First-principles data

transition-state theory on r2SCAN+rVV10 run on amorphous SiO2 with 4.1 OH/nm², reaction Mo(CO)6 → Mo(CO)5* + CO at a full inhibitor layer of 1,3-dimethylimidazol-2-ylidene (bound by IMe + H* → C5H9N2*; 0.7 per nm²), in-plane cell area 1.45 nm², pressure of the gas 10 Pa (remark: not checked against measurements; an unconfirmed saddle; one patch of a glass that a learned potential made; the slab has a lower form; with estimated vibrations) finished: Arrhenius parameter Ea for the rate constant from the adsorbed state at 250 °C = 1.10 eV, log10 of the prefactor of the reaction from the adsorbed state in s⁻¹ at 250 °C = 12.4, base-10 logarithm of the unimolecular rate constant from the adsorbed state in s⁻¹ at 250 °C = 1.8, log10(k_−1/s⁻¹) for the reverse step at 250 °C = 5.0, log10 of the reaction probability per impingement at T = 250 °C = -9.4